Crystal; Case; Method; Remark; Result
pair of neutral S and Sb atoms in vacuum; state: lowest found, energy reference: free atoms; scalar-relativistic CCSD(T); not checked against measurements; "interaction energy (0.4 Å apart) 2772.6 eV; interaction energy (0.45 Å apart) 2009.4 eV; interaction energy (0.5 Å apart) 1499.7 eV; interaction energy (0.6 Å apart) 891.0 eV; interaction energy (0.7 Å apart) 534.2 eV; interaction energy (0.8 Å apart) 324.9 eV"
pair of neutral Co and As atoms in vacuum; state: lowest found, energy reference: free atoms; scalar-relativistic MP2; "not checked against measurements; far from CCSD(T), as second order isn't enough"; "interaction energy (1.3 Å apart) 17.96 eV; interaction energy (1.4 Å apart) 8.858 eV; interaction energy (1.5 Å apart) 3.198 eV; interaction energy (1.6 Å apart) -0.236 eV; interaction energy (1.8 Å apart) -3.271 eV"
pair of neutral W and Ir atoms in vacuum; state: lowest found, energy reference: free atoms; scalar-relativistic r²SCAN; "not checked against measurements; lacks spin-orbit coupling, which matters here"; "interaction energy (1.8 Å apart) -1.598 eV; interaction energy (2 Å apart) -4.345 eV"
pair of neutral Ga and Pb atoms in vacuum; state: lowest found, energy reference: free atoms; scalar-relativistic r²SCAN; "not checked against measurements; lacks spin-orbit coupling, which matters here"; "interaction energy (1.8 Å apart) 4.897 eV; interaction energy (2 Å apart) 1.052 eV; interaction energy (2.2 Å apart) -0.953 eV; interaction energy (2.4 Å apart) -1.863 eV"
pair of neutral Os and Pt atoms in vacuum; state: lowest found, energy reference: free atoms; scalar-relativistic LDA; "not checked against measurements; lacks spin-orbit coupling, which matters here"; "interaction energy (1.8 Å apart) -0.142 eV; interaction energy (2 Å apart) -4.291 eV; interaction energy (2.2 Å apart) -5.285 eV"
pair of neutral Se and Hf atoms in vacuum; state: lowest found, energy reference: free atoms; scalar-relativistic MP2; "not checked against measurements; lacks spin-orbit coupling, which matters here; less sure, as one determinant describes the pair poorly"; interaction energy (1.2 Å apart) 78.49 eV
pair of neutral K and Sr atoms in vacuum; state: lowest found, energy reference: free atoms; scalar-relativistic Hartree-Fock; not checked against measurements; "interaction energy (1.2 Å apart) 76.22 eV; interaction energy (1.3 Å apart) 55.37 eV; interaction energy (1.4 Å apart) 40.61 eV; interaction energy (1.5 Å apart) 30.14 eV; interaction energy (1.6 Å apart) 22.57 eV; interaction energy (1.8 Å apart) 12.93 eV"
an isolated pair of neutral Li and Ca atoms; lowest electronic state found, relative to the separate atoms; scalar-relativistic PBE0; not checked against measurements; "interaction energy (1.3 Å apart) 8.851 eV; interaction energy (1.4 Å apart) 6.600 eV; interaction energy (1.5 Å apart) 5.092 eV; interaction energy (1.6 Å apart) 4.039 eV; interaction energy (1.8 Å apart) 2.649 eV; interaction energy (2 Å apart) 1.719 eV"